Simulation summary

We ran HSE06 on SnNi2Se2S (No. 12) (remark: doubtful: it relaxed to a cell whose proportions differ from the given one's by over 8%) and found that its formation energy referenced to the P-3m1 phases of SnNi2Se3 and SnNi2S3 is 23.57 meV/atom.
When SnNi2SeS2 (C2/m) is calculated with rev-vdW-DF2 (remark: doubtful: it includes the strain energy of another functional's geometry), the formation energy referenced to the P-3m1 phases of SnNi2Se3 and SnNi2S3 is 3.593 meV/atom.